Simulation summary

Task: estimate the HSE06 on r2SCAN geometries result for an O atom (neighbours Ga at 1.85 Å (which has 4 O), Zn at 2.01 Å (5 O), Zn at 2.04 Å (4 O), Zn at 2.07 Å (4 O); 2.53 Å from the defect) at interstitial H (charge 0; as H on metal; nearest metals Zn at 1.7 Å, Zn at 1.8 Å, Ga at 3.2 Å, Ga at 3.3 Å and Ga at 3.3 Å) in Ga-Zn-O in the amorphous phase (Ga:Zn at. ratio 1:1) (remark: a learned potential made the glass; the structure isn't a minimum in HSE06; this form is never the stable one in HSE06).
Answer: ¹⁷O isotropic hyperfine coupling constant -32.1 MHz, principal value of A(¹⁷O) with the smallest magnitude -11.5 MHz, intermediate-magnitude principal component of the oxygen-17 hyperfine interaction -11.6 MHz and principal value of A(¹⁷O) with the largest magnitude -73.3 MHz

Q: What does DLPNO-CCSD(T)/CBS//B3LYP-D4 plus ωB97M-V/SMD solvation give for water-induced Si–H bond rupture in SiH₂(GeH₃)–H, a cluster model for SiGe, in aqueous solution (3 additional explicit water molecules, pure water, direct pathway without an adduct) (remark: this method missed its lab check; the change with temperature is unreliable)?
A: The common logarithm of the transition-state theory (TST) rate per bond per second in pure water at 80 °C is -10.0 and the common logarithm of the transition-state theory (TST) rate per bond per second in pure water at 160 °C is -7.3.

Q: What does RPBE//r2SCAN+rVV10 give for a neutral C atom on Si's site in adatom-reconstructed clean Si(111)-2×2 (1.54 nm² surface cell) (remark: r2SCAN+rVV10 missed its lab check)?
A: The segregation energy from the sixth atomic layer to an adatom's place (negative if favourable) is 1.35 eV, the segregation energy from the sixth atomic layer to the top atomic layer (a site that bears an adatom) (negative if favourable) is 0.76 eV, the segregation energy from the sixth atomic layer to the top atomic layer (a threefold site) (negative if favourable) is -0.56 eV, the 6th-to-2nd-layer segregation energy, negative when segregation is favoured is -0.21 eV and the segregation energy, 6th atomic layer → 3rd atomic layer (negative = favourable) is -0.26 eV.

Task: estimate the HSE06 on r2SCAN geometries result for an H atom (of a hydroxyl; nearest O at 1.010 and 1.66 Å; its O has Ga at 1.93 Å (which has 4 O), In at 2.28 Å (6 O)) at interstitial H (charge +1; as a hydroxyl; nearest metals Ga at 2.4 Å, In at 2.7 Å, Ga at 2.8 Å, In at 2.8 Å and In at 2.8 Å) in amorphous In-Ga-Zn-O (In:Ga:Zn = 4:2:3) (remark: such values missed their lab check, which had only other elements; a learned potential made the glass).
Answer: ²H QCC (C_Q) 0.171 MHz and quadrupolar asymmetry parameter η_Q 0.05

Q: What does RPBE//r2SCAN+rVV10 give for an inhibitor layer of methanesulfonic acid (bound by MeSO3H → CH3SO3* + ½ H2) on Mo (110), bare (1.54 nm² supercell) (remark: r2SCAN+rVV10 missed its lab check on layers' densities and losses)?
A: The stepwise reaction energy per added molecule for a coverage increase from 0 to 0.7 molecules/nm² is -1.44 eV, the stepwise reaction energy per added molecule for a coverage increase from 0.7 to 1.3 molecules/nm² is -1.38 eV, the stepwise reaction energy per added molecule for a coverage increase from 1.3 to 2 molecules/nm² is -1.34 eV, the stepwise reaction energy per added molecule for a coverage increase from 2 to 2.6 molecules/nm² is -1.09 eV, the stepwise reaction energy per added molecule for a coverage increase from 2.6 to 3.3 molecules/nm² is -1.26 eV and the stepwise reaction energy per added molecule for a coverage increase from 3.3 to 3.9 molecules/nm² is -1.24 eV.

Task: estimate the r2SCAN+rVV10 result for Al,Ce-codoped t-Hf₀.₅Zr₀.₅O₂ (P42/nmc) with 6.25% Al and 3.12% Ce on the cation sublattice and 1.56% of O sites vacant for charge compensation (cell and ions relaxed to zero stress, single Zr₁₅Hf₁₄Al₂CeO₆₃ SQS cell) (remark: this method missed its lab check; the tetragonal cell is distorted, and is tetragonal only on average).
Answer: relative energy with respect to the ferroelectric Pca2_1 phase -16.7 meV per formula unit

Q: What does rev-vdW-DF2 give for the band of the antisymmetric C-H stretch of CH3 bonded to N (the highest in wavenumber of 3 such; one mode per cell) at the reacting site after the step O-H* + O-Hf(C5H5)(NMe2)2* → (O)2Hf(C5H5)(NMe2)* + HNMe2 (earlier: HfCp(NMe2)3 binds at O-H and loses NMe2 as HNMe2) on SiO₂ (amorphous, surface OH: 4.1 nm⁻²) (cell area 1.5 nm²) (remark: one small patch, and a learned potential made the glass; the product may have lower forms)?
A: The mean bond length ⟨r⟩ of the stretching bonds is 1.100 Å.

Task: estimate the r2SCAN+rVV10 result for H₂O on fluorinated wurtzite ZnO(0001) (5.6 bridging F/nm²) (adsorbed as the whole molecule, 0.92 per square nanometre) (remark: the slab has an unscreened polarization field; a bond of the surface opens).
Answer: total Bader charge summed over the adsorbate atoms, net of nuclear charge 0.06 e and ΔE_vac on adsorption -0.07 eV

Task: estimate the PBEsol result for TiO₂ (rutile) ((101) film at +3% biaxial strain, space group P1, the ideal rutile cell's axes, single domain at 0 K and fixed strain) (remark: the same calculation in r2SCAN+rVV10 missed its lab check; undoped rutile TiO2 comes out much too soft).
Answer: lowest principal static dielectric constant 100, second-largest eigenvalue of the total (electronic + ionic) dielectric tensor 123 and largest principal component of the total (electronic + ionic) static dielectric tensor 345

Task: estimate the r2SCAN result for a Ga atom (bonded to 6 O at 1.94 to 2.20 Å) in amorphous In-Ga-Zn-O (In:Ga:Zn = 5:1:3) (melt-quench model no. 4, without defects) (remark: such values missed their lab check; a learned potential made the glass).
Answer: ⁷¹Ga quadrupole coupling constant (C_Q) 14.9 MHz and quadrupolar asymmetry parameter η_Q 0.46

Task: estimate the PBE0-D3(BJ) result for the gas-phase reaction InCl3(OH2) → InCl3 + H2O (remark: this method missed its lab check).
Answer: bond dissociation enthalpy (BDE) at 298 K 75.3 kJ/mol and molar reaction entropy Δ_rS_m at 298 K and 1 bar 121 J/(mol K)

Q: What does HSE06-D3//r2SCAN+rVV10 give for benzotriazole adsorbed on β-Si3N4(0001) with 6.0 NH2 and 6.0 NH per nm² (adsorbed as the whole molecule, 0.67 per square nanometre) (remark: not checked against measurements)?
A: The ΔE_ads (negative means binding) is -0.87 eV.

Q: What does HSE06-D3(BJ)//r2SCAN+rVV10 give for the reaction SiH3Cl(g) → SiH2Cl* + H* (dissociative adsorption; SiH2Cl goes to the Si rest atom and H to the Si adatom) at an adatom and the nearest rest atom (bare Si and bare Si) on clean Si(111)-2×2 with adatoms (1.54 nm² cell) (remark: r2SCAN+rVV10 missed its lab check on barriers)?
A: The energy barrier relative to the adsorbed reactants is 0.52 eV, the E(TS) − E(separated reactants) is 0.04 eV, the backward energy barrier is 2.29 eV and the overall energy barrier (largest rise from any state to a subsequent one) is 0.52 eV.

Task: estimate the r2SCAN+rVV10 result for the reaction Mo(MeCp)(CO)2(NO) → Mo(MeCp)(CO)(NO)* + CO (Mo(MeCp)(CO)2(NO) = dicarbonyl(methylcyclopentadienyl)(nitrosyl)molybdenum) at a full inhibitor layer of bis(dimethylamino)dimethylsilane (bound by SiMe2(NMe2)2 + H* → SiC4H12N* + C2H7N; 1.8 per nm²) on amorphous Al₂O₃ with 7.2 OH per 100 Å² of surface (1.11 nm² supercell) (remark: an unconfirmed saddle; one patch of a glass that a learned potential made; the slab has a lower form).
Answer: q_B(reacting O, TS) from Bader charge analysis -1.43 e, q_B(reacting Mo, TS) from Bader charge analysis 1.71 e and q_B(reacting C, TS) from Bader charge analysis 0.99 e

Task: estimate the harmonic transition-state theory on optB88-vdW//rev-vdW-DF2 result for the reaction Al(iPr-amd)(C2H5)2* → Al(C2H5)2* + iPr-amd* on Al-terminated θ-CuAl2(001) (iPr-amd: N,N'-diisopropylacetamidinate) (remark: the same calculation in rev-vdW-DF2 missed its lab check on barriers; the saddle has no imaginary mode on a rigid slab; DFT didn't follow the whole path).
Answer: lg(k_fwd/s⁻¹) at 200 °C 3.6, lg(k_fwd/s⁻¹) at 300 °C 5.1, lg(k_fwd/s⁻¹) at 400 °C 6.1, log10 of the reverse rate constant in s⁻¹ at 300 °C, per site at unit coverages 1.7 and log10 of the reaction probability per gas-surface collision at 300 °C -7.0

Task: estimate the r2SCAN+rVV10 result for the reaction Si-O + H2O → Si-OH + H-O of one molecule with one Si-O bond in amorphous CaMgSi2O6 (mean over 3 typical bonds) (remark: barely checked against measurements; a learned potential made the glass; probably about 0.2 eV too low, to judge by coupled cluster on molecules; the search is unsure in glasses with a metal; at some sites the attacked bond doesn't fully break; includes the molecule's move from another atom, where it may react more easily; at some sites a higher saddle may lie on the way).
Answer: E_TS − E(lowest state of the molecule beside the bond) 1.30 eV

Task: estimate the HSE06 result for a Mo-for-La substitution (MoLa) in A-type La₂O₃ (remark: the carriers may be the host's own; a charge may not be stable).
Answer: most positive thermodynamically stable charge state 4 e

Task: estimate the r2SCAN result for an interstitial N₂ molecule in amorphous In-Ga-Zn oxide (In:Ga:Zn = 3:1:2) (site next to a void, relaxing at q = 0 to an N₂ molecule with one N–In bond of 2.56 Å and no metal bond on the other N, Fermi level at the CBM, referenced to gas-phase N₂) (remark: a learned potential made the glass; not checked against measurements; without dispersion; one site in one model).
Answer: energy required to form the defect in charge state 0 1.10 eV

Q: What does rev-vdW-DF2 give for the decomposition of adsorbed SiHN(C(CH₃)(NCH₃))(CH₃) to adsorbed SiN(C(CH₃)(NCH₃))(CH₃) and adsorbed H over Rh(111) (remark: this method missed its lab check; no saddle, as the path falls straight to the products)?
A: The energy barrier of the proposed pathway from the adsorbed reactant is 0.09 eV.

Task: estimate the rev-vdW-DF2//r2SCAN+rVV10 result for the reaction Hf(NMe2)4 → Hf(NMe2)3* + NMe2* (Hf(NMe2)4 = tetrakis(dimethylamido)hafnium) at a full inhibitor layer of diethyl sulfide (bound by Et2S → C2H5S* + C2H5*; 2.5 per nm²) on Ru (0001), bare (1.57 nm² supercell) (remark: not checked against measurements; an unconfirmed saddle; the inhibitors move aside, over an unknown barrier).
Answer: transition-state energy referenced to the reactants at infinite separation 0.90 eV, activation energy from the adsorbed state 1.64 eV and E_TS(inhibited) − E_TS(uninhibited), each at its best site 3.46 eV

Q: What does LAK + defect scattering theory give for a Cl-for-Zr substitution (ClZr) in Al₃Zr (Pm3̄m) (remark: not checked against measurements)?
A: The Δρ_0/c in the dilute limit is 10.0 μΩ cm per at.%.

Q: What does r2SCAN with half a core hole give for the O atom (of those within 4 Å) whose 1s level changes most at an O vacancy (charge +2) in amorphous In-Ga-Zn oxide (In:Ga:Zn = 2:1:2) (remark: such values missed their lab check; a learned potential made the glass; some sites include a lasting rearrangement of the glass)?
A: The mean O K-edge absorption onset over 16 sites (cross-section threshold 0.25 Mb, 1 eV broadening, calibrated to the measured ZnO peak) is 531.47 eV, the O K-edge XANES onset energy (minimum across 16 sites, 0.25 Mb cross-section criterion, 1 eV broadening, energy scale aligned with the measured ZnO peak) is 530.07 eV, the maximum O K-edge absorption onset over 16 sites (cross-section threshold 0.25 Mb, 1 eV broadening, calibrated to the measured ZnO peak) is 532.50 eV, the variability (1 SD) of the O K-edge absorption threshold across 16 sites is 0.63 eV, the centre of gravity of the oxygen K-edge absorption spectrum over 528–548 eV, with 1 eV broadening and calibration to the measured peak of ZnO, averaged across 16 sites is 538.60 eV and the normalized first moment of the O K-edge XAS over 528–548 eV (1 eV broadening, energy axis aligned to the experimental ZnO peak, lowest of 16 sites) is 538.17 eV.

Q: What does ωB97M-V//ωB97X-D3(BJ) give for gaseous TiCp2Me⁻ (triplet, anion of: bis(cyclopentadienyl)(methyl)titanium) (remark: the singlet is spin-contaminated, so the true gap may differ much)?
A: The electronic energy of the singlet state with respect to the triplet state is 0.19 eV.

Task: estimate the HISS + transition-state theory with r2SCAN prefactors result for oxygen vacancy in amorphous In–Zn–O (In:Zn = 1:2) (156-atom model no. 6) (remark: a learned potential made the glass; not checked against measurements; the highest saddle's energy is only estimated).
Answer: E_a(D) of the defect (q = +2, 100–400 °C) 1.59 eV and log10 D_0 (cm²/s), q = +2, 100–400 °C 0.6